| crystal | space group | case | functional | remark | electron band mass [mₑ] |
|---|---|---|---|---|---|
| CdPb2I6 | P-31m, No. 162 | - | GLLB-SC | doubtful | 0.61 |
| N (nitrogen) | Immm, No. 71 | 1.5 GPa | rev-vdW-DF2 | - | 1.64 |